DFT results

Within r²SCAN on HSE06 geometries, the Te_{Si}–O_{i} complex in diamond cubic Si (charge +1, spin 1/2, about Cs symmetry, nucleus: Si with 3 Si at 2.32 to 2.35 Å and 1 Te at 2.68 Å, with the most spin, mean of 2 alike) (remark: probably depends on the cell's size; the isotropic part lacks core polarization) is found to have an isotropic ²⁹Si hyperfine coupling a of -37.1 MHz and an axial ²⁹Si hyperfine coupling b (A∥ = a + 2b) of -14.0 MHz.
the elementary step N2O* → N2* + O* on Ru(0001) precovered with 1.9 cyclopentadienyl groups per nm² (in-plane cell area 1.59 nm²) was studied in r²SCAN+rVV10//rev-vdW-DF2 (remark: the same calculation in rev-vdW-DF2 missed its lab check on clean surfaces' barriers), where its activation barrier from the adsorbed reactant equals 0.18 eV, its reverse activation barrier from the separately adsorbed products equals 2.97 eV and its energy of the transition state relative to the gas-phase reactant equals -1.55 eV.
Hf_{Si} in Ni3Si in Pm-3m (rich limits from the elemental reference phases or the onset of spontaneous vacancy formation, neglecting secondary compound phases) was studied in PBEsol on r²SCAN geometries (remark: not checked against measurements), where its solution energy (Ni-rich, Hf from bulk Hf) equals -1.44 eV and its solution energy (Si-rich, Hf from bulk Hf) equals 0.67 eV.
Within ωB97M-V/SMD//B3LYP-D4, the aqueous cleavage of the Si-O bond of Si(OH)2-O in the ring Si(OH)2O(SiH2O)2 (a cluster model of strained SiO2) by F⁻ with NH4⁺ (1 M pre-complexed etchant, +3 explicit H2O, associative route) (remark: this method missed its lab check) is found to have a Gibbs energy of the reactant complex relative to the separated reactants (25 °C) of 14.6 kJ/mol, a Gibbs energy of the first transition state relative to the separated reactants (Si-F forms, 25 °C) of 32.6 kJ/mol, a Gibbs energy of the intermediate relative to the separated reactants (adduct, 25 °C) of 19.2 kJ/mol, a Gibbs energy of the second transition state relative to the separated reactants (Si-O breaks, 25 °C) of 46.6 kJ/mol and a Gibbs energy of the product complex relative to the separated reactants (25 °C) of 14.3 kJ/mol.
The band of the Si-O stretch of O bonded to Ga and Si (mixed with the Ga-O stretch of O bonded to Ga and Si; one mode per cell) at the reacting site after the step O-H* + SiMe3(NMe2) → O-SiMe3* + HNMe2 on amorphous InGaZnO4 with 6.9 OH per nm² (1.2 nm² cell) was studied in GGA-PBEsol (remark: not checked against measurements; one small patch, and a learned potential made the glass; the product may have lower forms; rough, from few k-points), where its infrared intensity (per cell, summed over both in-plane directions) equals 550 km/mol.
a 6-atom Ni cluster on the bare RuO2(110) surface (most stable structure located, not reacted with the substrate) was studied in RPBE (remark: the same calculation in r2SCAN+rVV10 missed its lab check; rests on an intact structure that is metastable against reacting with the surface; the slab's magnetism may be an artefact), where its binding energy per atom against isolated adatoms (positive if bound) equals 0.59 eV, its energy to detach one atom as an isolated adatom equals 0.09 eV, its energy per atom relative to the bulk metal equals 0.91 eV, its binding energy per atom against free atoms (positive if bound) equals 3.22 eV, its energy to split into adsorbed clusters of 4 and 2 atoms equals 0.94 eV and its energy to split into adsorbed clusters of 3 and 3 atoms equals 1.16 eV.
Within HSE, a Ga dangling bond (backed by three As) with Si in place of the Ga near the interface of Al2O3 on In0.5Ga0.5As(110) (1.1 Å into the In0.5Ga0.5As from interface 1, the upper (110) face of In0.5Ga0.5As against Al2O3) (remark: one site in one model) is found to have a net spin moment (charge state +2) of 0.00 μB, a length of the Si atom's shortest bond, to As (charge state +2) of 2.274 Å and an intrinsic atomic orbital (IAO) charge of the Si atom (charge state +2) of 0.41 e.
Within r²SCAN, Sn migration by the vacancy mechanism in RuTi in Pm-3m (on Ru's site, paired with a vacancy of Ru) (remark: not checked against measurements; a structure wasn't relaxed in its final electronic state; an upper bound; activation energies built on it missed their lab check) is found to have a migration barrier (in all three dimensions) of 4.29 eV and a top of the highest hop in which the guest moves (above the lowest guest-vacancy pair) of 1.48 eV.
Within harmonic transition-state theory on optB88-vdW//rev-vdW-DF2, CCCC(CF2)O* → CCCC(CF)O* + F*, Al/Cu-terminated η2-CuAl(001), axes b < c < a (remark: the same calculation in rev-vdW-DF2 missed its lab check on barriers; the saddle has no imaginary mode on a rigid slab; the saddle is mainly another motion than the bond's breaking) is found to have a log10 of the forward rate constant in s⁻¹ (200 °C) of 10.0, a log10 of the forward rate constant in s⁻¹ (300 °C) of 10.4 and a log10 of the forward rate constant in s⁻¹ (400 °C) of 10.7.
Within r²SCAN on r²SCAN+rVV10 geometries, a surface O atom (bonded to H and 3 Cu; donating an H bond to O; 0.4 Å below the adsorbate-free surface's top heavy atom) beside reacted 2,2,6,6-tetramethyl-3,5-heptanedione (enol) (split into C11H19O2 (on Cu) and H (on O)) on clean Cu2O(111) (areal coverage of 0.81 per square nanometer) (remark: another termination may be more stable; the surface is metastable, as it has a lower form; includes a rearrangement of the slab; other products may be lower) is found to have a Bader charge of O (ground state) of -1.24 e and a Bader charge of O (with the core hole, counting its charge) of -0.86 e.
Within ωB97X-D3(BJ), gaseous ZrH(iPr)3 (name: hydridotriisopropylzirconium) is found to have a zero-point energy of 7.711 eV.
an extra Ir atom in porous organosilicate glass (SiCOH) with two methyl groups to three Si (charge state q = -1, electron chemical potential at midgap, average over the cells' most stable sites) was studied in r²SCAN+rVV10 on r²SCAN geometries (remark: not checked against measurements; the glass is a bond-switching model), where its solution energy (against bulk Ir) equals 5.18 eV and its solution energy (against a free Ir atom) equals -2.39 eV.